{"compound": "Ca2HfGeO6", "space_group": "P21/c", "method": "r2SCAN", "theoretical density [g/cm3]": 6.16, "energy above the convex hull of competing phases [meV/atom]": 28, "cohesive energy of the solid [eV per atom]": 6.22}
{"compound": "lithium bromide (100) [Fm-3m] on top of BST50 (110) [I4mm] [perovskite (100)]", "method": "r2SCAN+rVV10 with HSE06 band edges", "valence band step from BaSrTi2O6 to LiBr [eV]": 0.742, "conduction band step from BaSrTi2O6 to LiBr [eV]": 3.57}